MnAlGe [Cm] by r2SCAN meta-GGA → density of states at the Fermi level 0.29 per eV per atom
Y$_{8}$PtP$_{3}$Te$_{4}$ [R$\bar{3}$m] by r2SCAN+rVV10 → density of states at the Fermi level 0.47 per eV per atom
YSc$_{4}$Zr [Amm2] by r2SCAN meta-GGA → density of states at the Fermi level 1.16 per eV per atom
Y$_{5}$TaN$_{6}$ [C2/m] by r2SCAN meta-GGA → density of states at the Fermi level 0.19 per eV per atom